Computed values

At the MACE-MPA-0 (machine-learned potential) level, trigonal GaPdNb6 (space group P3, no. 143) shows a volume of 17.5 Å³ per atom.
According to DFT (r2SCAN), AgCuAlInS4 (space group I-4) has a volume of 21.1 Å³ per atom.
At the PET-MAD-S 1.6 (machine-learned potential) level, orthorhombic Li3NaK8As4 (space group Imm2, no. 44) shows a volume of 30.3 Å³ per atom.
According to DFT (r2SCAN), LiAg2BiCl6 (space group R3) has a volume of 24.3 Å³ per atom.